Calculated properties

We ran rev-vdW-DF2 on trigonal SiN2S3O14 [#150] and found that its E_f is -1.1 eV atom⁻¹.

We ran r2SCAN, from the Fermi surface on hexagonal Sc2HfTi6 [#191] and found that its average Drude plasma frequency is 2.62 eV.

When the (110) tetragonal TiMoSb3 surface [#116] is calculated with r2SCAN meta-GGA, the surface formation energy is 1.0 J m-2.

When tetragonal YFeCoSi2 [#119] is calculated with r2SCAN meta-GGA, the net spin moment is 0.0 Bohr magnetons per atom.